Calculated properties

NiPd2 in Immm was studied in r2SCAN, where its states at the Fermi level equals 0.79 per eV per atom.

RbPt(SO₄)₂ in P1̄ was studied in r2SCAN, where its rms displacement along one axis at 298 K (Rb) equals 0.150 Å, its rms displacement along one axis at 298 K (Pt) equals 0.104 Å, its rms displacement along one axis at 298 K (S) equals 0.112 Å and its rms displacement along one axis at 298 K (O) equals 0.135 Å.